Computed values

Compound & Case & Method & Remark & in-plane lattice parameter a constrained to the monolayer value [Å] \\
\hline
antiparallel bilayer of WSe2 sliding from AbA BaB to AbA CbC stacking & anion positions in capital letters, lowest atomic plane first & optB86b-vdW & not checked against measurements & 3.297 \\